Ti4CoBe3 (R-3m, #166) was studied in DFT (r2SCAN), where its atomic volume equals 12.9 A^3/atom.
Within DFT (r2SCAN), Mg11CdZn12O24 (Pm) is found to have an ion-clamped dielectric constant (r²SCAN) of 3.49.
AgCrO4 (Cmcm, #63) was studied in r2SCAN+U, where its ρ_calc equals 4.38 g/cm³ and its energy relative to the most stable decomposition products equals 42 meV/atom.
Fe3Ni (113) (Cmmm, #65) was studied in DFT (r2SCAN), where its γ_surf equals 2.51 J/m^2.
Within DFT (r2SCAN), La2Pd2O7 (331) (Fd-3m, #227) (remark: may be polar) is found to have a γ_surf of 1.30 J/m^2.
Within DFT (r2SCAN), ScZrGe2 (Cmcm) is found to have a total magnetic moment per atom of 0.00 Bohr magnetons per atom.
Within DFT (r2SCAN), WCoB3 (Cmcm) is found to have an atomic volume of 8.3 A^3/atom.
Within r2SCAN+rVV10, RbTaNb2O8 (Cmmm, #65) is found to have an atomic volume of 13.1 A^3/atom.